According to DFT-LDA, hexagonal La<sub>3</sub>NiInS<sub>7</sub> in P6<sub>3</sub> (remark: not the ground state; doubtful: it includes the strain energy of another functional's geometry) has an E<sub>f</sub> of -1.6 eV per atom.

According to r2SCAN meta-GGA, orthorhombic HfTiNbSi<sub>6</sub> in Imm2 has an E<sub>f</sub> of -0.3 eV per atom.

At the PET-MAD-S 1.6 (machine-learned potential) level, CsMo3S3 in P63/m shows an E<sub>f</sub> of -1.0 eV per atom.

According to r²SCAN+D3(BJ), a nanosheet of monoclinic Hf<sub>2</sub>TaS<sub>3</sub>Te<sub>3</sub> in Cm (1-layer) has an E<sub>f</sub> of -1.1 eV per atom.

According to MACE-MPA-0 (machine-learned potential), hexagonal Co<sub>2</sub>Sn<sub>3</sub> in P6<sub>3</sub>/mmc has an E<sub>f</sub> of 0.0 eV per atom.

At the DFT (PBEsol) level, orthorhombic BaSr<sub>2</sub>Y<sub>3</sub>Ag<sub>3</sub>In<sub>3</sub> in Imm2 shows an E<sub>f</sub> of -0.3 eV per atom.

According to DFT (PBEsol), orthorhombic NiAg<sub>5</sub>Au<sub>2</sub>In<sub>16</sub> in I222 has an E<sub>f</sub> of -0.1 eV per atom.

According to PET-OMAD-S (machine-learned potential), orthorhombic Cu<sub>2</sub>Zn<sub>3</sub> in Fdd2 has an E<sub>f</sub> of -0.1 eV per atom. When Cu2Zn3 (phase not stated) is measured, the formation enthalpy is -16 kcal/mol, or -0.139 eV/atom (298 K).